We ran r²SCAN+rVV10 on the (321) facet of TlGaTe$_{2}$ (thallium gallium telluride) (I4/mcm) and found that its surface energy is 0.4 J/m2.